Q: What does rev-vdW-DF2 give for atomic H adsorbed on Al/Ir-terminated IrAl(110) precovered with 7.8 H per nm² (1.02 nm² cell) (remark: this method missed its lab check on clean surfaces)?
A: The formation energy (against H2(g)) is -0.51 eV and the change in adsorption energy from the clean surface (positive if weaker) is 0.11 eV.